Computed values

When β-SrBr2 in Fm-3m (gap: G0W0) is calculated with G0W0 from r2SCAN, the calculated least direct gap by G0W0, before the exciton is 7.11 eV.
When KHgCl3 in Pnma (gap: G0W0) is calculated with G0W0 from r2SCAN, the calculated least direct gap by G0W0, before the exciton is 4.78 eV.
We ran G0W0 from r2SCAN on Nd2AlTiO5N in P21/m (gap: G0W0) (remark: 4f levels left out) and found that its calculated least direct gap by G0W0, before the exciton is 3.42 eV.
When GaAlH4S2BrCl5 in P1 (gap: G0W0) is calculated with G0W0 from r2SCAN, the calculated least direct gap by G0W0, before the exciton is 7.05 eV.